N12 run on SrIn5O8 in F-43m finished: ΔH_f = -1.7 eV/atom